Compound & Symmetry & Functional & Electronic contribution to the relative permittivity at the HSE06 level \\
\hline
OsSiTe & P2$_{1}$/c & HSE06, on the structure from r2SCAN+rVV10 & 15.34 \\
gamma-TCP & - & HSE06, on the structure from r2SCAN & 2.93 \\
ordered SrZr$_{0.5}$Ti$_{0.5}$B$_{2}$O$_{6}$ & P-1 & HSE06, on the structure from r2SCAN & 3.27 \\
K$_{2}$V$_{4}$O$_{10}$(TeO$_{3}$) & P1 & HSE06, on the structure from HSEsol & 3.10 \\